Computed values

## hydrogenated amorphous silicon (a-Si:H) containing 10% hydrogen (H<sub>12</sub>Si<sub>108</sub> supercell), one CH4 molecule, lowest-energy interstitial site of one cell, centre 2.86 Å from the nearest pristine host atom, shortest contact with the host H···Si 2.41 Å, static configuration
r²SCAN+rVV10 results
remark: a learned potential made the glass
harmonic wavenumber ν̃ of the highest-frequency guest mode in a rigid glass matrix: 3150 cm-1
rigid-host harmonic frequency ω of guest mode 2 (in descending order of frequency): 3130 cm-1
harmonic wavenumber ν̃ of the 3rd highest guest mode in a rigid glass matrix: 3110 cm-1
ω<sub>harm</sub> of the guest (4th highest mode, fixed host): 2990 cm-1
ω<sub>harm</sub> of the guest (5th highest mode, fixed host): 1500 cm-1
ω<sub>harm</sub> of the guest (6th highest mode, fixed host): 1490 cm-1

## HfO<sub>2</sub> with an amorphous structure, one He atom, at the top of the barrier for crossing a ring of 4 Hf and 4 O at one periodic cell's bottleneck, centred 1.89 Å from the nearest atom of the undisturbed structure, closest gas–glass contact He–O 2.09 Å
r²SCAN+rVV10 results
remark: a learned potential made the glass; the top is approximate, as no saddle converged
harmonic wavenumber ν̃ of the highest-frequency guest mode in a rigid glass matrix: 700 cm-1
rigid-host harmonic frequency ω of guest mode 2 (in descending order of frequency): 620 cm-1

## amorphous SiBCN with 8% H (modelled as Si28B24N54C8H10), one Kr atom, at one cell's bottleneck, in a ring of 5 Si, 2 B, 2 C and 5 N atoms, centred 1.85 Å from the nearest atom of the undisturbed glass, closest contact Kr to B 2.52 Å, at the transition state
r²SCAN+rVV10 results
remark: the glass is a bond-switching model
harmonic wavenumber ν̃ of the highest-frequency guest mode in a rigid glass matrix: 220 cm-1
rigid-host harmonic frequency ω of guest mode 2 (in descending order of frequency): 100 cm-1

## amorphous ZrO2, one N2 molecule, at one cell's lowest site, centred 2.19 Å from the nearest atom of the undisturbed glass, closest contact N to O 2.28 Å, at rest
r²SCAN+rVV10 results
remark: a learned potential made the glass; for the intact gas, which may also react with the glass
harmonic wavenumber ν̃ of the highest-frequency guest mode in a rigid glass matrix: 2410 cm-1
rigid-host harmonic frequency ω of guest mode 2 (in descending order of frequency): 400 cm-1
harmonic wavenumber ν̃ of the 3rd highest guest mode in a rigid glass matrix: 310 cm-1
ω<sub>harm</sub> of the guest (4th highest mode, fixed host): 230 cm-1
ω<sub>harm</sub> of the guest (5th highest mode, fixed host): 210 cm-1
ω<sub>harm</sub> of the guest (6th highest mode, fixed host): 170 cm-1

## SiO<sub>2</sub> with an amorphous structure, one HCl molecule, lowest-energy interstitial site of one cell, centre 3.03 Å from the nearest pristine host atom, shortest contact with the host H···O 1.90 Å, static configuration
r²SCAN+rVV10 results
remark: a learned potential made the glass
harmonic wavenumber ν̃ of the highest-frequency guest mode in a rigid glass matrix: 2720 cm-1
rigid-host harmonic frequency ω of guest mode 2 (in descending order of frequency): 500 cm-1
harmonic wavenumber ν̃ of the 3rd highest guest mode in a rigid glass matrix: 390 cm-1
ω<sub>harm</sub> of the guest (4th highest mode, fixed host): 140 cm-1
ω<sub>harm</sub> of the guest (5th highest mode, fixed host): 80 cm-1
ω<sub>harm</sub> of the guest (6th highest mode, fixed host): 60 cm-1

## porous organosilicate glass (SiCOH) with two methyl groups to three Si (modelled as Si27C18O45H54), one HF molecule, at one cell's bottleneck, centred 2.25 Å from the nearest atom of the undisturbed glass, closest contact F to H 2.40 Å, at the transition state
r²SCAN+rVV10 results
remark: the glass is a bond-switching model; the top is approximate, as no saddle converged
harmonic wavenumber ν̃ of the highest-frequency guest mode in a rigid glass matrix: 4010 cm-1
rigid-host harmonic frequency ω of guest mode 2 (in descending order of frequency): 320 cm-1
harmonic wavenumber ν̃ of the 3rd highest guest mode in a rigid glass matrix: 100 cm-1
ω<sub>harm</sub> of the guest (4th highest mode, fixed host): 80 cm-1
ω<sub>harm</sub> of the guest (5th highest mode, fixed host): 50 cm-1

## phosphosilicate glass with one P to eight Si (modelled as Si32P4O74), one CH4 molecule, at one cell's bottleneck, in a ring of 9 Si, 1 P and 10 O atoms, centred 2.12 Å from the nearest atom of the undisturbed glass, closest contact H to O 2.07 Å, at the transition state
r²SCAN+rVV10 results
remark: the glass is a bond-switching model
harmonic wavenumber ν̃ of the highest-frequency guest mode in a rigid glass matrix: 3250 cm-1
rigid-host harmonic frequency ω of guest mode 2 (in descending order of frequency): 3250 cm-1
harmonic wavenumber ν̃ of the 3rd highest guest mode in a rigid glass matrix: 3190 cm-1
ω<sub>harm</sub> of the guest (4th highest mode, fixed host): 3070 cm-1
ω<sub>harm</sub> of the guest (5th highest mode, fixed host): 1610 cm-1
ω<sub>harm</sub> of the guest (6th highest mode, fixed host): 1570 cm-1

## hydrogenated amorphous silicon carbonitride (SiCN:H) with 21% H (modelled as Si46N32C26H28), one CO2 molecule, at one cell's lowest site, centred 1.59 Å from the nearest atom of the undisturbed glass, closest contact O to H 1.94 Å, at rest
r²SCAN+rVV10 results
remark: the glass is a bond-switching model; for the intact gas, which may also react with the glass
harmonic wavenumber ν̃ of the highest-frequency guest mode in a rigid glass matrix: 2410 cm-1
rigid-host harmonic frequency ω of guest mode 2 (in descending order of frequency): 1360 cm-1
harmonic wavenumber ν̃ of the 3rd highest guest mode in a rigid glass matrix: 610 cm-1
ω<sub>harm</sub> of the guest (4th highest mode, fixed host): 560 cm-1
ω<sub>harm</sub> of the guest (5th highest mode, fixed host): 310 cm-1
ω<sub>harm</sub> of the guest (6th highest mode, fixed host): 160 cm-1